{"compound": "pyridine adsorbed on amorphous SiO2 with 4.1 OH per nm²", "system": "coverage 0.69 per nm², intact", "method": "ωB97M-V//r2SCAN+rVV10", "remark": "the same calculation in r2SCAN+rVV10 missed its lab check; one small patch, and a learned potential made the glass; the surface is metastable, as it has a lower form", "E_ads (negative for stable adsorption) [eV]": -1.12}
{"compound": "acetylacetone (enol) adsorbed on Si(100)-(2×1), with one H on each dimer atom", "system": "coverage 0.85 per nm², intact", "method": "r2SCAN+rVV10", "remark": "not checked against measurements; at best metastable, as a reacted form is lower in r2SCAN+rVV10", "E_ads (negative for stable adsorption) [eV]": -0.39}